{"formula": "ordered Ba0.5Ca0.5F(11-20) slab", "sg": "R-3m, No. 166", "case": "slab thickness = 10.9 Å", "xc": "r2SCAN", "surface energy γ [J/m²]": 0.46}
{"formula": "Ni2GaSi", "sg": "P4/mmm", "case": "(110) surface, 5.9 Å film", "xc": "MS-PBEl", "remark": "doubtful: it includes the strain energy of another functional's geometry", "surface energy γ [J/m²]": 1.14}
{"formula": "PtCu2(101) slab", "sg": "I41/amd, No. 141", "case": "slab thickness = 10.9 Å", "xc": "PBEsol", "surface energy γ [J/m²]": 2.24}
{"formula": "YNiCuSi2(100) slab", "sg": "I-4m2, No. 119", "case": "slab thickness = 5.9 Å", "xc": "LDA", "remark": "doubtful: it includes the strain energy of another functional's geometry", "surface energy γ [J/m²]": 2.10}
{"formula": "Ge9C(100) slab", "sg": "Imm2, No. 44", "case": "slab thickness = 3.8 Å", "xc": "vdW-DF2", "remark": "doubtful: it includes the strain energy of another functional's geometry", "surface energy γ [J/m²]": 0.52}
{"formula": "Ta2AgAl3(10-10) slab", "sg": "P63/mmc, No. 194", "case": "slab thickness = 9.0 Å", "xc": "HSE06", "remark": "doubtful: it includes the strain energy of another functional's geometry", "surface energy γ [J/m²]": 2.20}
{"formula": "La3NiSn(10-10) slab", "sg": "P63/mmc, No. 194", "case": "slab thickness = 19.2 Å", "xc": "r2SCAN+rVV10", "surface energy γ [J/m²]": 0.78}
{"formula": "Ta5Mo4(110) slab", "sg": "I4/mmm, No. 139", "case": "slab thickness = 13.6 Å", "xc": "r2SCAN+SOC", "remark": "doubtful: it includes the strain energy of another functional's geometry", "surface energy γ [J/m²]": 2.80}
{"formula": "L10 VRh(101) slab", "case": "slab thickness = 6.5 Å", "xc": "WC", "remark": "doubtful: it includes the strain energy of another functional's geometry", "surface energy γ [J/m²]": 2.60}
{"formula": "LiTiFePt", "sg": "F-43m", "case": "(110) surface, 8.3 Å film", "xc": "PBEsol", "surface energy γ [J/m²]": 1.77}
{"formula": "Sc3Ta2NbC6", "sg": "C2/m", "case": "(010) surface, 14.3 Å film", "xc": "HSEsol+SOC", "remark": "doubtful: it includes the strain energy of another functional's geometry", "surface energy γ [J/m²]": 3.53}
{"formula": "ScMnGe", "sg": "P-62m", "case": "(10-10) surface, 16.9 Å film", "xc": "HSE06", "remark": "doubtful: it includes the strain energy of another functional's geometry", "surface energy γ [J/m²]": 1.62}